First-principles data

The reaction Ge-O-H* + TiCl4 → Ge-O-TiCl3* + HCl (next cycle's ligand exchange; following O-H* + GeCl4 → O-GeCl3* + HCl and then O-GeCl3* + H2O → O-GeCl2(OH)* + HCl and then O-GeCl2(OH)* + H2O → O-GeCl(OH)2* + HCl and then O-GeCl(OH)2* + H2O → O-Ge(OH)3* + HCl; the grafted Ge is bonded to one O of the surface) on α-cristobalite SiO2(101) with 4.9 single silanols per nm² (1.63 nm² cell) was studied in HSE06-D3(BJ)//r2SCAN+rVV10 (remark: not checked against measurements), where its initial-state adsorption energy ΔE_ads (negative if energetically favourable) equals -0.86 eV, its E_rxn (non-interacting reactants to non-interacting products) equals -0.35 eV, its reaction energy from isolated reactants to adsorbed products (before desorption) equals -0.87 eV and its desorption energy of the gas-phase product equals 0.53 eV.